{"compound": "cristobalite-like germanium diselenide", "space_group": "#122", "system": "Mn_Ge center", "method": "r2SCAN+rVV10", "distance from the Mn atom to its nearest neighbour, Se (charge +1) [Å]": 2.30, "displacement of the Mn atom from the lattice site (charge +1) [Å]": 0.02, "distance from the Mn atom to its nearest neighbour, Se (charge 0) [Å]": 2.35, "displacement of the Mn atom from the lattice site (charge 0) [Å]": 0.18, "distance from the Mn atom to its nearest neighbour, Se (charge -1) [Å]": 2.40, "displacement of the Mn atom from the lattice site (charge -1) [Å]": 0.03}